DFT-PBEsol predicts that InAlSb2 in P3m1 (+2% uniaxial strain along [11-20]) has a lowest zone-centre optic mode frequency (negative when imaginary) of 34.40 cm-1.